| formula | symmetry | method | elastic Debye temperature [K] |
|---|---|---|---|
| In2AlNAs2 | P3m1, no. 156 | PBEsol | 278.6 |